formula  symmetry  case  method  remark  barrier for electrons from InP by G0W0 at the most stable face [eV]
SrCaSn  Pnma, No. 62  (100) surface plane  band alignment in G0W0 (on r²SCAN's bands)  about 0.9 eV less on a face of like energy  2.58
BiGaO₃  Pcca, No. 54  (010) surface plane  band alignment in G0W0 (on r²SCAN's bands)  about 1.7 eV less on a face of like energy  2.14
α-silver antimony sulfide  C2/c, No. 15  (101) surface plane  band alignment in G0W0 (on r²SCAN's bands)  about 0.8 eV less on a face of like energy  0.88